According to r²SCAN with HSE06 band edges, an In3Ta/amorphous HfO2 gate stack (remark: a learned potential made the glass; doubtful) has a hole barrier height of 3.906 eV.
At the r²SCAN level, a crystalline NbTaN2/amorphous HfO2 gate stack, with 7 O/nm² at the interface (remark: a learned potential made the glass) shows a metal work function after separation from the dielectric of 6.528 eV.
According to r²SCAN+rVV10, CuZn(110) on ZrO2(111) (baddeleyite structure) (remark: this method failed a lab check: a work of adhesion's change between two substrates) has a work of separation of 0.92 J m-2, a Wad (capped at 2γ_metal) of 0.92 J m-2 and a Young contact angle θY of 116 deg.
At the r²SCAN+rVV10 level, BaBiO3(10-1) (C2/m) on ZnGa2O4(110) (Fd-3m) shows a work of separation of 1.82 J m-2, a minimum interfacial distance of 1.85 Å and a dipole-induced potential shift at the interface of -1.05 eV.
According to r²SCAN+rVV10 with HSE06 band edges, HoHg(110) (Pm-3m)/RbLaS2(10-14) (R-3m) (remark: this method failed a lab check: a barrier's change between two metals on one substrate; 4f levels left out) has an electron barrier height of 0.34 eV and a hole barrier height of 3.08 eV.
According to HSE06, Sn-doped CoSi2/Si(001) interface, 7-fold model (Sn on Si site) (1.69×10¹⁴ cm⁻²) (remark: the contact is strongly strained; a lone dopant may differ; an idealized interface; the same calculation in r2SCAN failed its lab check) has a substitutional impurity energy in the bulk of the silicon, referenced to the principal interfacial site of 0.23 eV, an E_rel (substitutional, Si atomic layer 3, main interface site = 0) of 0.15 eV, a ΔE (substituting for Si in CoSi2 atomic layer 2, relative to the main interface site) of 0.00 eV and an energy difference ΔE (Si site in the bulk-like region of CoSi2 minus main interfacial site) of 1.02 eV.
According to HSE06, BeTe(110) (F-43m) on top of CdS(110) (F-43m) has an Ev(BeTe) - Ev(CdS) of 1.35 eV.
At the r²SCAN level, Zr5Si3 on AlAs(001) shows an areal energy density of the interface of 0.59 J m-2.
According to r²SCAN with HSE06 band edges, IrGe on top of α-Ga2O3(11-20) (remark: this method failed its lab check) has an electron barrier height of 1.59 eV and a hole barrier height of 3.04 eV.
According to r²SCAN, a largely disordered PbRh/amorphous ZrO2 gate stack, with 4.5 O/nm² at the interface (remark: a learned potential made the glass) has a metal work function after separation from the dielectric of 4.806 eV.
At the r²SCAN level, Li on top of β-Ga2O3(100) shows an areal energy density of the interface of -5.34 J m-2.
According to r²SCAN+rVV10 with HSE06 band edges, the NiAl(110)/β-gallia-structured Ga2O3(010) interface has an electron barrier height of 1.11 eV.
At the r²SCAN+rVV10 level, AlInP2(112) (P-4m2) [zincblende (110)] on MgGeAs2(110) (I-42d) shows a work of separation of 1.73 J m-2, a minimum distance across the interface of 2.37 Å and a dipole-induced energy shift at the interface of 0.18 eV.
According to r²SCAN+rVV10, Fm-3m TiN(100) on Fm-3m YSe(100) has a work of separation of 0.88 J m-2, a minimum interfacial distance of 2.52 Å and a ΔΦ (TiN relative to YSe) of 0.12 eV.
According to r²SCAN, α-FeSi2 on top of Ga2AsP(001) has an areal energy density of the interface of 1.82 J m-2.
According to r²SCAN+rVV10, P-62m Pt2Ge(11-21) on R-3 CaPdF6(01-12) (remark: this method failed a lab check: work of separation) has a work of separation of 1.08 J m-2.